Simulation summary

[r2SCAN meta-GGA] rhombohedral TlGeSe3 [R-3c, rhombohedral]: mean atomic volume = 31.5 A^3/atom
[r2SCAN meta-GGA] tetragonal LiNbFe2SiP [P4/nmm, tetragonal] (remark: the magnetic order is undecided): max. atomic moment = 2.56 μB, saturation magnetic polarisation J_s = 0.71 T, abs((N_↑ − N_↓)/(N_↑ + N_↓)) at E_F = 15 %, energy by which FM order is favored over the best competing order = 0.0 meV per magnetic atom
[r2SCAN+U] MnRhZrO5 [P-1]: mean atomic volume = 10.9 A^3/atom
[HSE06 hybrid DFT] tetragonal Cs2ZnGe4S10 [I-4, tetragonal]: magnetic moment = 0.00 μB per atom
[r2SCAN meta-GGA] tetragonal CdZn4O5 [I-4, tetragonal]: density = 6.00 g/cc, energy relative to the most stable decomposition products = 33 meV per atom, atomization energy per atom = 3.64 eV per atom
[a learned potential, on a structure that the potential relaxed and DFT didn't] orthorhombic CaPt2Sb [Cmcm, orthorhombic]: volume after relaxation with a machine-learning interatomic potential instead of DFT = 19.85 A^3/atom, ΔE_f with both energy and relaxation from an ML potential instead of DFT = -0.699 eV per atom, MLIP energy above competing phases (MLIP-relaxed structure, no DFT relaxation) = 129 meV per atom
[r2SCAN+U] orthorhombic YNiCoO4 [Pnma, orthorhombic]: E_form = -2.15 eV per atom
[r2SCAN+rVV10] hexagonal NbNi3P3 [P6_3/mmc, hexagonal]: density = 6.60 g/cc, energy relative to the most stable decomposition products = 169 meV per atom, atomization energy per atom = 5.13 eV per atom, density of states at the Fermi level = 0.43 per eV per atom
[r2SCAN meta-GGA] tetragonal GeTc2O6 [P4_2/mnm, tetragonal], (101) facet: surface energy per unit area = 1.85 J/m²
[G₀W₀@HSE06] orthorhombic KTlBiF6 [Cmmm, orthorhombic]: minimum direct G0W0 band gap (HSE06 starting point) = 5.45 eV, minimum direct gap minus fundamental gap (G0W0 on HSE06) = 0.22 eV
[r2SCAN meta-GGA] hexagonal CrB2 [P6_3/mmc, hexagonal]: calculated band-gap energy = 0.00 eV [measured: CrB2 (P6/mmm): band gap 0 eV (a metal, no gap)]
[r2SCAN meta-GGA] monoclinic Ni6Ir [C2/m, monoclinic]: E_form = -0.01 eV per atom